DFT results

formula	symmetry	case	theory	result
Ca₅Sb₃	P6₃/mcm	-	r2SCAN meta-GGA	mass per unit volume 3.79 g/cm3; decomposition energy (negative if stable) 12 meV atom⁻¹; cohesive energy per atom 3.44 eV atom⁻¹; N(E_F) 0.10 per eV per atom
MnTaO₄	P2/c	temperature: 300	r2SCAN meta-GGA	four-phonon scattering fraction for heat-carrying modes at 300 K from the Boltzmann transport equation with r2SCAN 3.4 %; phonon mean free path at 50% cumulative lattice thermal conductivity at 300 K (BTE, r2SCAN) 37.3 nm